DFT results

Compound	Symmetry	Case	experiment	Theory	Remark	net magnetic moment μ [Bohr magnetons per atom]
CoNiCu(110) surface	I4mm	7.1 Å thick layer	-	GGA-PBE	-	0.8
CoAl	P63/mmc	(10-10) surface, 7.0 Å film	-	GGA-PBEsol	doubtful: the cells may differ in a second way, such as a distortion that only some of them made, so their differences needn't come from the stated change	0.2
Ba2NbRuO6	Fm-3m	-	-	GGA-PBE	-	0.1
Heusler FeCo2Ge	Fm-3m	(110) surface, 6.0 Å film	-	GGA-PBEsol	-	1.2
fcc iron	Fm-3m	-	Fe (fcc, Fm-3m): saturation moment per atom 2.5 μB (film, metastable fcc, epitaxial, high-spin, lattice constant 3.65 A)	SCAN	-	2.6
nickel (Ni)	-	film with its surfaces parallel to the (0001) planes, ~10 Å thick, outermost Ni replaced by Au	-	GGA-PBEsol	-	0.3
cobalt (Co)	-	film with its surfaces parallel to the (001) planes, with a thickness of about 12 Å	-	RPBE	-	1.7
CoAg(11-20) surface	P-6m2	4.1 Å thick layer	-	GGA-PBE	-	0.9
Rb2KCrF6	Fm-3m	-	-	GGA-PBEsol	-	0.3
Ti3Co3SiGe2	P-6	-	-	GGA-PBEsol	-	0.0
B2 NiMn(110) surface	-	8.3 Å thick layer	-	GGA-PBEsol	-	2.2
Hf2Au	-	film with its surfaces parallel to the (001) planes, ~12 Å thick, outermost Hf replaced by Mn	-	GGA-PBEsol	-	1.5
Fe2CoNiB2(110) surface	Fmm2	5.3 Å thick layer	-	DFT-LDA	-	0.8
RuCoNiAl	F-43m	-	-	GGA-PBEsol	-	0.5
TiCrN2(110) surface	P4/mmm	6.3 Å thick layer	-	GGA-PBE	-	0.7
TiBiRu2O6	R3	-	-	GGA-PBE	-	0.1